ωB97X-D3(BJ) predicts that gaseous SnF4(PMe3)⁻ (doublet, anion of: tetrafluoro(trimethylphosphine)tin) has a highest F Hirshfeld spin population of 0.11 and a PMe3 Hirshfeld spin population of 0.12. optB88-vdW//rev-vdW-DF2 predicts that the reaction Al(acac)Cl2* → Al(acac)Cl* + Cl* on Al/Co-terminated CoAl(110) (acac: acetylacetonate) (remark: the same calculation in rev-vdW-DF2 missed its lab check; the saddle has no imaginary mode on a rigid slab) has a barrier height from the adsorbed reactant to the transition state of 0.29 eV and an Ea,app (from the gas-phase reactant) of -1.71 eV.